Calculated properties

NbWSe₃Te [P3m1], neutral Te vacancy defect (VTe), 24-atom cell / PW91 (remark: doubtful) / DOS within ~0.4 eV of E_F 0.489 states/eV per atom
4H-germanium, substitutional Si atom (SiGe) (site 2 of 2), 1 in 32 / r²SCAN / lattice parameter a 3.999 Å / lattice parameter c 13.11 Å / ⟨d⟩ from the doped site to its 4 NNs 2.421 Å / relative variation of the volume per atom -0.437 %